crystal	space group	case	functional	work function [eV]
Lu₂RhHg	P4/mmm	(102) surface	r2SCAN	3.61